Simulation summary

formula & symmetry & functional & result \\
\hline
CsCdIn2 & #63 & r2SCAN+rVV10, from the optical spectrum & ωp,intra 4.31 eV \\
quartz-type AlAsO4 & - & hybrid DFT (HSE06) & theoretical bandgap 6.33 eV \\